amorphous InGaZnO₄, O atom (bonded to 3 In and 1 Zn; to 3 In without the defect; 2.58 Å from the defect) at an O vacancy (charge +2; the missing O was bonded to 1 In, 1 Ga and 2 Zn; nearest metals Zn at 1.9 Å, Ga at 2.1 Å, Zn at 2.5 Å, In at 3.0 Å and Ga at 3.1 Å)
functional: HSE06 on r2SCAN geometries
remark: such values missed their lab check; a learned potential made the glass
¹⁷O quadrupolar coupling constant C_Q: 2.69 MHz